Calculated properties

Nb2O3 (C2/c), (110) surface, 8.8 Å film by DFT (PBEsol) -> density of states N(E) averaged over approximately EF ± 0.2 eV 0.383 states/eV per atom
CeGe₃Ir (100) surface (#107), film thickness 4.4 Å by DFT (PBEsol) (remark: doubtful) -> density of states N(E) averaged over approximately EF ± 0.2 eV 1.488 states/eV per atom, largest local spin magnetic moment μ_spin 0.351 Bohr magnetons
Zr2FeSi2 (P4/mbm), (100) surface, 6.1 Å film by r2SCAN+rVV10 -> density of states N(E) averaged over approximately EF ± 0.2 eV 0.769 states/eV per atom
GaRu₂W (110) surface (#123), film thickness 6.3 Å by r2SCAN+SOC -> density of states N(E) averaged over approximately EF ± 0.2 eV 0.855 states/eV per atom
NbPdTa (#129) by HSEsol+SOC -> density of states N(E) averaged over approximately EF ± 0.2 eV 0.610 states/eV per atom
Sc2ZrIn, (100) film, about 13 Å thick ({110} on the underlying tetragonal axes), with Li for the outermost Sc by HISS -> density of states N(E) averaged over approximately EF ± 0.2 eV 1.003 states/eV per atom
CuDy₂Ga (#123) by PBEsol+SOC (remark: not the ground state) -> density of states N(E) averaged over approximately EF ± 0.2 eV 4.000 states/eV per atom, largest local spin magnetic moment μ_spin 4.515 Bohr magnetons, maximum magnitude of the site-projected orbital moment 3.274 Bohr magnetons
AgAu₂Zn₄ (0001) surface (#166), film thickness 20.7 Å by r2SCAN meta-GGA -> density of states N(E) averaged over approximately EF ± 0.2 eV 0.265 states/eV per atom
Cu₉NiPt₂ (0001) surface (#164), film thickness 6.3 Å by DFT (PBEsol) -> density of states N(E) averaged over approximately EF ± 0.2 eV 0.557 states/eV per atom
B₄CaNb, (11-20) surface slab, thickness ~8 Å, Mg replacing the outermost Ca atoms by optB88-vdW -> density of states N(E) averaged over approximately EF ± 0.2 eV 0.429 states/eV per atom
AgAl (001) surface (#59), film thickness 4.7 Å by TM (remark: doubtful) -> density of states N(E) averaged over approximately EF ± 0.2 eV 0.441 states/eV per atom
AgCu₃Ni₂Sn₂ (11-20) surface (#166), film thickness 4.3 Å by r2SCAN meta-GGA (remark: doubtful) -> density of states N(E) averaged over approximately EF ± 0.2 eV 0.456 states/eV per atom
Ga₃Ge₂PtSr₃ (10-10) surface (#189), film thickness 18.6 Å by N12 -> density of states N(E) averaged over approximately EF ± 0.2 eV 0.516 states/eV per atom
CaCoSb₂ (100) surface (#129), film thickness 8.5 Å by DFT (PBEsol) -> density of states N(E) averaged over approximately EF ± 0.2 eV 0.459 states/eV per atom, largest local spin magnetic moment μ_spin 0.000 Bohr magnetons
NbMoSi (P-62m), (10-10) surface, 11.9 Å film by r2SCAN meta-GGA -> density of states N(E) averaged over approximately EF ± 0.2 eV 0.548 states/eV per atom
NiPTa₄ (101) surface (#124), film thickness 7.6 Å by r2SCAN meta-GGA -> density of states N(E) averaged over approximately EF ± 0.2 eV 0.834 states/eV per atom
Ca₂Ir₃V (10-10) surface (#194), film thickness 4.7 Å by vdW-DF-cx -> density of states N(E) averaged over approximately EF ± 0.2 eV 0.956 states/eV per atom
Ga₂In₃Sn₂ (#12) by MS0 (remark: doubtful) -> density of states N(E) averaged over approximately EF ± 0.2 eV 0.413 states/eV per atom
bcc vanadium (001) surface, film thickness 10.4 Å by DFT-LDA -> density of states N(E) averaged over approximately EF ± 0.2 eV 1.465 states/eV per atom
C₄Cr₂NbTa (11-20) surface (#166), film thickness 4.6 Å by HISS -> density of states N(E) averaged over approximately EF ± 0.2 eV 0.292 states/eV per atom, DOS spin polarization near EF 24.99 %, largest local spin magnetic moment μ_spin 2.667 Bohr magnetons
Ca₂InPt₂ (100) surface (#15), film thickness 14.5 Å by HSE06 hybrid DFT -> density of states N(E) averaged over approximately EF ± 0.2 eV 0.401 states/eV per atom
MnIrCoAl (F-43m), (110) surface, 4.1 Å film by r2SCAN meta-GGA -> density of states N(E) averaged over approximately EF ± 0.2 eV 0.530 states/eV per atom, largest local spin magnetic moment μ_spin 4.192 Bohr magnetons
Pt₄Sc₅Zn (#123) by r2SCAN meta-GGA -> density of states N(E) averaged over approximately EF ± 0.2 eV 0.512 states/eV per atom
CV₃, (100) surface slab, ~8 Å thick by GAM -> density of states N(E) averaged over approximately EF ± 0.2 eV 0.810 states/eV per atom, DOS spin polarization near EF -9.09 %, largest local spin magnetic moment μ_spin 1.346 Bohr magnetons